## low-density a-InGaZnO4 (ρ = 4.75 g/cm³), O atom (bonded to 2 Ga and 1 Zn; to 1 In, 2 Ga and 1 Zn without the defect; 2.67 Å from the defect) at interstitial H (charge -1; as a hydroxyl; nearest metals Zn at 2.6 Å, In at 2.7 Å, Ga at 2.7 Å, Zn at 2.8 Å and Ga at 2.9 Å)
HSE06 on r2SCAN geometries results
remark: such values missed their lab check; a learned potential made the glass; metals trap two of the electrons, and in HSE06 such forms are almost never as stable as charge +1; includes a lasting rearrangement of the glass
nuclear quadrupole coupling constant C_Q of ¹⁷O: 3.55 MHz